First-principles data

According to binary-encounter-Bethe (BEB) theory on Hartree-Fock orbitals with an ωB97M-V threshold, gaseous Zn(NMe2)2 (name: bis(dimethylamido)zinc) (remark: not checked against measurements) has a total electron ionization cross section at 50 eV of 17.6 Å², a total electron ionization cross section at 70 eV of 18.8 Å², a total electron ionization cross section at 100 eV of 18.5 Å², a total electron ionization cross section at 200 eV of 15.1 Å², a total electron ionization cross section at 500 eV of 9.20 Å² and a total electron ionization cross section at 1000 eV of 5.71 Å².
At the binary-encounter-Bethe (BEB) theory on Hartree-Fock orbitals with an ωB97M-V threshold level, gaseous Ir(iPr-amd)(CO)2 (name: dicarbonyl(N,N'-diisopropylacetamidinato)iridium) (remark: not checked against measurements; Hartree-Fock's electronic state may differ from DFT's) shows a total electron ionization cross section at 50 eV of 31.5 Å², a total electron ionization cross section at 70 eV of 34.1 Å², a total electron ionization cross section at 100 eV of 33.8 Å², a total electron ionization cross section at 200 eV of 27.6 Å², a total electron ionization cross section at 500 eV of 16.5 Å² and a total electron ionization cross section at 1000 eV of 10.1 Å².
At the binary-encounter-Bethe (BEB) theory on Hartree-Fock orbitals with an ωB97M-V threshold level, gaseous AsH(NMe2) (name: (dimethylamido)hydridoarsenic) (remark: not checked against measurements) shows a total electron ionization cross section at 50 eV of 11.6 Å², a total electron ionization cross section at 70 eV of 12.1 Å², a total electron ionization cross section at 100 eV of 11.6 Å², a total electron ionization cross section at 200 eV of 8.95 Å², a total electron ionization cross section at 500 eV of 5.15 Å² and a total electron ionization cross section at 1000 eV of 3.09 Å².
According to binary-encounter-Bethe (BEB) theory on Hartree-Fock orbitals with an ωB97M-V threshold, gaseous W(NtBu)2(NMe2)2 (name: bis(tert-butylimido)bis(dimethylamido)tungsten (BTBMW)) (remark: not checked against measurements; Hartree-Fock's electronic state may differ from DFT's) has a total electron ionization cross section at 50 eV of 41.8 Å², a total electron ionization cross section at 70 eV of 44.7 Å², a total electron ionization cross section at 100 eV of 43.8 Å², a total electron ionization cross section at 200 eV of 35.0 Å², a total electron ionization cross section at 500 eV of 20.6 Å² and a total electron ionization cross section at 1000 eV of 12.5 Å².
According to binary-encounter-Bethe (BEB) theory on Hartree-Fock orbitals with an ωB97M-V threshold, gaseous MoCp (name: (cyclopentadienyl)molybdenum) (remark: not checked against measurements; Hartree-Fock's electronic state may differ from DFT's) has a total electron ionization cross section at 50 eV of 16.0 Å², a total electron ionization cross section at 70 eV of 16.5 Å², a total electron ionization cross section at 100 eV of 15.9 Å², a total electron ionization cross section at 200 eV of 12.4 Å², a total electron ionization cross section at 500 eV of 7.25 Å² and a total electron ionization cross section at 1000 eV of 4.39 Å².
According to binary-encounter-Bethe (BEB) theory on Hartree-Fock orbitals with an ωB97M-V threshold, gaseous SiH2(NEt2) (name: (diethylamido)dihydridosilicon) (remark: not checked against measurements) has a total electron ionization cross section at 50 eV of 15.9 Å², a total electron ionization cross section at 70 eV of 16.8 Å², a total electron ionization cross section at 100 eV of 16.2 Å², a total electron ionization cross section at 200 eV of 12.7 Å², a total electron ionization cross section at 500 eV of 7.34 Å² and a total electron ionization cross section at 1000 eV of 4.42 Å².
According to binary-encounter-Bethe (BEB) theory on Hartree-Fock orbitals with an ωB97M-V threshold, gaseous HfMeCl (name: chloro(methyl)hafnium) (remark: not checked against measurements; Hartree-Fock's electronic state may differ from DFT's) has a total electron ionization cross section at 50 eV of 11.3 Å², a total electron ionization cross section at 70 eV of 11.4 Å², a total electron ionization cross section at 100 eV of 10.8 Å², a total electron ionization cross section at 200 eV of 8.23 Å², a total electron ionization cross section at 500 eV of 4.70 Å² and a total electron ionization cross section at 1000 eV of 2.82 Å².
According to binary-encounter-Bethe (BEB) theory on Hartree-Fock orbitals with an ωB97M-V threshold, gaseous Ni(MeCp)(allyl) (name: (allyl)(methylcyclopentadienyl)nickel) (remark: not checked against measurements; its ionization threshold is unsure; Hartree-Fock's electronic state may differ from DFT's) has a total electron ionization cross section at 50 eV of 20.3 Å², a total electron ionization cross section at 70 eV of 22.0 Å², a total electron ionization cross section at 100 eV of 22.0 Å², a total electron ionization cross section at 200 eV of 18.4 Å², a total electron ionization cross section at 500 eV of 11.4 Å² and a total electron ionization cross section at 1000 eV of 7.05 Å².
According to binary-encounter-Bethe (BEB) theory on Hartree-Fock orbitals with an ωB97M-V threshold, gaseous SiMe(NEt2) (name: (diethylamido)(methyl)silicon) (remark: not checked against measurements) has a total electron ionization cross section at 50 eV of 18.3 Å², a total electron ionization cross section at 70 eV of 19.2 Å², a total electron ionization cross section at 100 eV of 18.5 Å², a total electron ionization cross section at 200 eV of 14.4 Å², a total electron ionization cross section at 500 eV of 8.36 Å² and a total electron ionization cross section at 1000 eV of 5.04 Å².
According to binary-encounter-Bethe (BEB) theory on Hartree-Fock orbitals with an ωB97M-V threshold, gaseous BCl2(AsH3) (name: (arsine)dichloroboron) (remark: not checked against measurements) has a total electron ionization cross section at 50 eV of 13.1 Å², a total electron ionization cross section at 70 eV of 13.4 Å², a total electron ionization cross section at 100 eV of 12.7 Å², a total electron ionization cross section at 200 eV of 9.57 Å², a total electron ionization cross section at 500 eV of 5.39 Å² and a total electron ionization cross section at 1000 eV of 3.21 Å².
According to binary-encounter-Bethe (BEB) theory on Hartree-Fock orbitals with an ωB97M-V threshold, gaseous Hf(NMe2)2(OH) (name: bis(dimethylamido)(hydroxo)hafnium) (remark: not checked against measurements; Hartree-Fock's electronic state may differ from DFT's) has a total electron ionization cross section at 50 eV of 20.7 Å², a total electron ionization cross section at 70 eV of 22.0 Å², a total electron ionization cross section at 100 eV of 21.5 Å², a total electron ionization cross section at 200 eV of 17.2 Å², a total electron ionization cross section at 500 eV of 10.2 Å² and a total electron ionization cross section at 1000 eV of 6.18 Å².
According to binary-encounter-Bethe (BEB) theory on Hartree-Fock orbitals with an ωB97M-V threshold, gaseous MoCl4(PMe3)2 (name: tetrachlorobis(trimethylphosphine)molybdenum) (remark: not checked against measurements; its ionization threshold is unsure; Hartree-Fock's electronic state may differ from DFT's) has a total electron ionization cross section at 50 eV of 38.9 Å², a total electron ionization cross section at 70 eV of 40.9 Å², a total electron ionization cross section at 100 eV of 39.4 Å², a total electron ionization cross section at 200 eV of 30.7 Å², a total electron ionization cross section at 500 eV of 17.7 Å² and a total electron ionization cross section at 1000 eV of 10.7 Å².
According to binary-encounter-Bethe (BEB) theory on Hartree-Fock orbitals with an ωB97M-V threshold, gaseous Ga(vinyl)2 (name: divinylgallium) (remark: not checked against measurements) has a total electron ionization cross section at 50 eV of 12.6 Å², a total electron ionization cross section at 70 eV of 13.1 Å², a total electron ionization cross section at 100 eV of 12.6 Å², a total electron ionization cross section at 200 eV of 9.97 Å², a total electron ionization cross section at 500 eV of 5.96 Å² and a total electron ionization cross section at 1000 eV of 3.69 Å².
According to binary-encounter-Bethe (BEB) theory on Hartree-Fock orbitals with an ωB97M-V threshold, gaseous Co(NMe2) (name: (dimethylamido)cobalt) (remark: not checked against measurements; its ionization threshold is unsure; Hartree-Fock's electronic state may differ from DFT's; a ground state's spin is unsure; spin-contaminated) has a total electron ionization cross section at 50 eV of 10.8 Å², a total electron ionization cross section at 70 eV of 11.3 Å², a total electron ionization cross section at 100 eV of 11.1 Å², a total electron ionization cross section at 200 eV of 9.05 Å², a total electron ionization cross section at 500 eV of 5.55 Å² and a total electron ionization cross section at 1000 eV of 3.45 Å².
At the binary-encounter-Bethe (BEB) theory on Hartree-Fock orbitals with an ωB97M-V threshold level, gaseous Pt(MeCp)Me3 (name: trimethyl(methylcyclopentadienyl)platinum) (remark: not checked against measurements; Hartree-Fock's electronic state may differ from DFT's) shows a total electron ionization cross section at 50 eV of 26.7 Å², a total electron ionization cross section at 70 eV of 28.3 Å², a total electron ionization cross section at 100 eV of 27.6 Å², a total electron ionization cross section at 200 eV of 22.0 Å², a total electron ionization cross section at 500 eV of 12.9 Å² and a total electron ionization cross section at 1000 eV of 7.84 Å².
According to binary-encounter-Bethe (BEB) theory on Hartree-Fock orbitals with an ωB97M-V threshold, gaseous TiCpMe (name: (cyclopentadienyl)(methyl)titanium) (remark: not checked against measurements; Hartree-Fock's electronic state may differ from DFT's) has a total electron ionization cross section at 50 eV of 17.1 Å², a total electron ionization cross section at 70 eV of 18.0 Å², a total electron ionization cross section at 100 eV of 17.4 Å², a total electron ionization cross section at 200 eV of 13.8 Å², a total electron ionization cross section at 500 eV of 8.09 Å² and a total electron ionization cross section at 1000 eV of 4.91 Å².
At the binary-encounter-Bethe (BEB) theory on Hartree-Fock orbitals with an ωB97M-V threshold level, gaseous AlMe(iBu) (name: isobutyl(methyl)aluminium) (remark: not checked against measurements) shows a total electron ionization cross section at 50 eV of 16.8 Å², a total electron ionization cross section at 70 eV of 17.4 Å², a total electron ionization cross section at 100 eV of 16.6 Å², a total electron ionization cross section at 200 eV of 12.8 Å², a total electron ionization cross section at 500 eV of 7.34 Å² and a total electron ionization cross section at 1000 eV of 4.41 Å².
According to binary-encounter-Bethe (BEB) theory on Hartree-Fock orbitals with an ωB97M-V threshold, gaseous CuCp(NH3) (name: ammine(cyclopentadienyl)copper) (remark: not checked against measurements; Hartree-Fock's electronic state may differ from DFT's) has a total electron ionization cross section at 50 eV of 16.4 Å², a total electron ionization cross section at 70 eV of 17.6 Å², a total electron ionization cross section at 100 eV of 17.5 Å², a total electron ionization cross section at 200 eV of 14.7 Å², a total electron ionization cross section at 500 eV of 9.17 Å² and a total electron ionization cross section at 1000 eV of 5.75 Å².
At the binary-encounter-Bethe (BEB) theory on Hartree-Fock orbitals with an ωB97M-V threshold level, gaseous Ru(PMe3) (name: (trimethylphosphine)ruthenium) (remark: not checked against measurements; Hartree-Fock's electronic state may differ from DFT's) shows a total electron ionization cross section at 50 eV of 17.2 Å², a total electron ionization cross section at 70 eV of 17.8 Å², a total electron ionization cross section at 100 eV of 17.1 Å², a total electron ionization cross section at 200 eV of 13.4 Å², a total electron ionization cross section at 500 eV of 7.79 Å² and a total electron ionization cross section at 1000 eV of 4.72 Å².
At the binary-encounter-Bethe (BEB) theory on Hartree-Fock orbitals with an ωB97M-V threshold level, gaseous In(iPr)2 (name: diisopropylindium) (remark: not checked against measurements) shows a total electron ionization cross section at 50 eV of 20.1 Å², a total electron ionization cross section at 70 eV of 21.1 Å², a total electron ionization cross section at 100 eV of 20.4 Å², a total electron ionization cross section at 200 eV of 16.2 Å², a total electron ionization cross section at 500 eV of 9.57 Å² and a total electron ionization cross section at 1000 eV of 5.83 Å².
At the binary-encounter-Bethe (BEB) theory on Hartree-Fock orbitals with an ωB97M-V threshold level, gaseous AlMe(SiH3) (name: methyl(silyl)aluminium) (remark: not checked against measurements) shows a total electron ionization cross section at 50 eV of 11.4 Å², a total electron ionization cross section at 70 eV of 11.3 Å², a total electron ionization cross section at 100 eV of 10.4 Å², a total electron ionization cross section at 200 eV of 7.60 Å², a total electron ionization cross section at 500 eV of 4.19 Å² and a total electron ionization cross section at 1000 eV of 2.47 Å².
According to binary-encounter-Bethe (BEB) theory on Hartree-Fock orbitals with an ωB97M-V threshold, gaseous BMe(PH3) (name: methyl(phosphine)boron) (remark: not checked against measurements; a ground state's spin is unsure) has a total electron ionization cross section at 50 eV of 10.2 Å², a total electron ionization cross section at 70 eV of 10.3 Å², a total electron ionization cross section at 100 eV of 9.66 Å², a total electron ionization cross section at 200 eV of 7.25 Å², a total electron ionization cross section at 500 eV of 4.08 Å² and a total electron ionization cross section at 1000 eV of 2.43 Å².
According to binary-encounter-Bethe (BEB) theory on Hartree-Fock orbitals with an ωB97M-V threshold, gaseous Al(O2CH)2 (name: bis(formato)aluminium) (remark: not checked against measurements) has a total electron ionization cross section at 50 eV of 9.54 Å², a total electron ionization cross section at 70 eV of 10.6 Å², a total electron ionization cross section at 100 eV of 10.8 Å², a total electron ionization cross section at 200 eV of 9.22 Å², a total electron ionization cross section at 500 eV of 5.73 Å² and a total electron ionization cross section at 1000 eV of 3.56 Å².
At the binary-encounter-Bethe (BEB) theory on Hartree-Fock orbitals with an ωB97M-V threshold level, gaseous BF2(OH2) (name: aquadifluoroboron) (remark: not checked against measurements) shows a total electron ionization cross section at 50 eV of 4.76 Å², a total electron ionization cross section at 70 eV of 5.53 Å², a total electron ionization cross section at 100 eV of 5.83 Å², a total electron ionization cross section at 200 eV of 5.22 Å², a total electron ionization cross section at 500 eV of 3.38 Å² and a total electron ionization cross section at 1000 eV of 2.14 Å².
According to binary-encounter-Bethe (BEB) theory on Hartree-Fock orbitals with an ωB97M-V threshold, gaseous ZrCl(NH2) (name: amidochlorozirconium) (remark: not checked against measurements; Hartree-Fock's electronic state may differ from DFT's; a ground state's spin is unsure) has a total electron ionization cross section at 50 eV of 10.7 Å², a total electron ionization cross section at 70 eV of 11.0 Å², a total electron ionization cross section at 100 eV of 10.4 Å², a total electron ionization cross section at 200 eV of 8.09 Å², a total electron ionization cross section at 500 eV of 4.67 Å² and a total electron ionization cross section at 1000 eV of 2.81 Å².
According to binary-encounter-Bethe (BEB) theory on Hartree-Fock orbitals with an ωB97M-V threshold, gaseous IrMe3 (name: trimethyliridium) (remark: not checked against measurements; Hartree-Fock's electronic state may differ from DFT's) has a total electron ionization cross section at 50 eV of 15.4 Å², a total electron ionization cross section at 70 eV of 16.1 Å², a total electron ionization cross section at 100 eV of 15.6 Å², a total electron ionization cross section at 200 eV of 12.3 Å², a total electron ionization cross section at 500 eV of 7.21 Å² and a total electron ionization cross section at 1000 eV of 4.37 Å².
According to binary-encounter-Bethe (BEB) theory on Hartree-Fock orbitals with an ωB97M-V threshold, gaseous InMe(OiPr) (name: isopropoxo(methyl)indium) (remark: not checked against measurements) has a total electron ionization cross section at 50 eV of 15.4 Å², a total electron ionization cross section at 70 eV of 16.5 Å², a total electron ionization cross section at 100 eV of 16.3 Å², a total electron ionization cross section at 200 eV of 13.3 Å², a total electron ionization cross section at 500 eV of 8.00 Å² and a total electron ionization cross section at 1000 eV of 4.92 Å².
According to binary-encounter-Bethe (BEB) theory on Hartree-Fock orbitals with an ωB97M-V threshold, gaseous TiHF (name: fluorohydridotitanium) (remark: not checked against measurements; Hartree-Fock's electronic state may differ from DFT's) has a total electron ionization cross section at 50 eV of 4.72 Å², a total electron ionization cross section at 70 eV of 5.09 Å², a total electron ionization cross section at 100 eV of 5.11 Å², a total electron ionization cross section at 200 eV of 4.34 Å², a total electron ionization cross section at 500 eV of 2.72 Å² and a total electron ionization cross section at 1000 eV of 1.70 Å².
According to binary-encounter-Bethe (BEB) theory on Hartree-Fock orbitals with an ωB97M-V threshold, gaseous Rh(NH2)2 (name: diamidorhodium) (remark: not checked against measurements; its ionization threshold is unsure; Hartree-Fock's electronic state may differ from DFT's) has a total electron ionization cross section at 50 eV of 9.92 Å², a total electron ionization cross section at 70 eV of 10.6 Å², a total electron ionization cross section at 100 eV of 10.5 Å², a total electron ionization cross section at 200 eV of 8.65 Å², a total electron ionization cross section at 500 eV of 5.26 Å² and a total electron ionization cross section at 1000 eV of 3.23 Å².
According to binary-encounter-Bethe (BEB) theory on Hartree-Fock orbitals with an ωB97M-V threshold, gaseous Ru(CO)2(PF3) (name: dicarbonyl(trifluorophosphine)ruthenium) (remark: not checked against measurements; Hartree-Fock's electronic state may differ from DFT's) has a total electron ionization cross section at 50 eV of 13.4 Å², a total electron ionization cross section at 70 eV of 15.1 Å², a total electron ionization cross section at 100 eV of 15.6 Å², a total electron ionization cross section at 200 eV of 13.6 Å², a total electron ionization cross section at 500 eV of 8.63 Å² and a total electron ionization cross section at 1000 eV of 5.41 Å².
At the binary-encounter-Bethe (BEB) theory on Hartree-Fock orbitals with an ωB97M-V threshold level, gaseous HfMe(OMe) (name: methoxo(methyl)hafnium) (remark: not checked against measurements; Hartree-Fock's electronic state may differ from DFT's) shows a total electron ionization cross section at 50 eV of 12.5 Å², a total electron ionization cross section at 70 eV of 12.8 Å², a total electron ionization cross section at 100 eV of 12.2 Å², a total electron ionization cross section at 200 eV of 9.57 Å², a total electron ionization cross section at 500 eV of 5.58 Å² and a total electron ionization cross section at 1000 eV of 3.38 Å².
At the binary-encounter-Bethe (BEB) theory on Hartree-Fock orbitals with an ωB97M-V threshold level, gaseous GeEt (name: ethylgermanium) (remark: not checked against measurements) shows a total electron ionization cross section at 50 eV of 9.88 Å², a total electron ionization cross section at 70 eV of 9.93 Å², a total electron ionization cross section at 100 eV of 9.26 Å², a total electron ionization cross section at 200 eV of 6.93 Å², a total electron ionization cross section at 500 eV of 3.89 Å² and a total electron ionization cross section at 1000 eV of 2.32 Å².